Computed values

At the PBEsol level, SnGe11 in P3m1 shows a formation energy of 0.04 eV per atom.

At the PBEsol level, InBAl2Sb4 in Pmm2 shows a formation energy of 0.12 eV per atom.

According to SevenNet-0 (machine-learned potential), K2ZnZrS4 in F-43m has a formation energy of -0.93 eV per atom.

At the WC level, LaYNb2O8 in C2 (remark: doubtful: it includes the strain energy of another functional's geometry) shows a formation energy of -3.20 eV per atom.

According to rSCAN, BaPdNiAs2 in I-4m2 (remark: doubtful: it includes the strain energy of another functional's geometry) has a formation energy of -0.71 eV per atom.

At the PET-OMat-S (machine-learned potential) level, L21 NbRu2Al shows a formation energy of -0.62 eV per atom.

According to PET-OMat-S (machine-learned potential), MnCu3 in Cmmm (remark: not the ground state) has a formation energy of 0.12 eV per atom.

According to PET-OMat-S (machine-learned potential), TiNbRu4IrAl3 in Amm2 has a formation energy of -0.70 eV per atom.

At the PBE+D4 level, InGa7PAs7 in Cm shows a formation energy of -0.28 eV per atom.

At the LDA level, TiIrO3 in R3c shows a formation energy of -2.02 eV per atom.

According to LDA, GaAlNSb in R3m (remark: doubtful: it includes the strain energy of another functional's geometry) has a formation energy of -0.23 eV per atom.

According to PBE, In2AuSb3 in P-3m1 has a formation energy of -0.02 eV per atom.